{"compound": "the reaction SiH2F* → SiH2* + F* on Ni-terminated δ-Ni2Si(100) (axes b < a < c)", "method": "harmonic transition-state theory on r2SCAN+rVV10//rev-vdW-DF2", "remark": "the same calculation in rev-vdW-DF2 missed its lab check on barriers", "lg(k_fwd/s⁻¹) at 200 °C": -1.6, "lg(k_fwd/s⁻¹) at 300 °C": 0.9, "lg(k_fwd/s⁻¹) at 400 °C": 2.7, "log10 of the reverse rate coefficient in s⁻¹ per surface site at 300 °C, for unit coverages of the reacting species": 9.7}
{"compound": "cubic indium monoarsenide", "space_group": "F4̄3m, No. 216", "system": "Sb-on-In substitution (Sb_{In}), q = +2, without phonon-carrier scattering", "method": "HSE06 (partly with r2SCAN force constants) + T-matrix and Boltzmann transport", "remark": "the same calculation in r2SCAN missed its lab check on dopants that give free carriers; the defect's scattering is probably a little low", "k_L (300 K, defect conc. 1e17 cm⁻³) [W/m·K]": 27.3, "κ_L at 300 K with 1 × 10¹⁸ defects/cm³ [W/m·K]": 27.2, "κ_L at 300 K with 1 × 10¹⁹ defects/cm³ [W/m·K]": 26.4, "lattice thermal conductivity at 300 K for a defect concentration of 1 × 10²⁰ cm⁻³ [W/m·K]": 22.0, "phononic thermal conductivity at 300 K with 1 × 10²¹ defects per cubic centimetre [W/m·K]": 13.1}
{"compound": "Se on Mo's site in free-standing monolayer MoSSe (Janus 2H)", "method": "r2SCAN+rVV10", "remark": "such values missed their lab check", "trap level E_t − E_v (0/+) [eV]": 0.10, "trap depth E_c − E_t (0/+) [eV]": 1.56, "ε(+1/0) vs. vacuum [eV]": -5.78, "trap level E_t − E_v (-/0) [eV]": 1.21, "trap depth E_c − E_t (-/0) [eV]": 0.46, "ε(0/-1) vs. vacuum [eV]": -4.67}
{"compound": "AlN:Sc (25 cat%), layered hexagonal structure with the layers fixed flat", "system": "film constrained in plane to the (0001) net of the wurtzite phase, equibiaxial strain +2%, alloy modeled by one Al₃₆Sc₁₂N₄₈ SQS", "method": "LDA", "remark": "not checked against measurements", "energy referenced to the wurtzite film [meV per formula unit]": 111.7}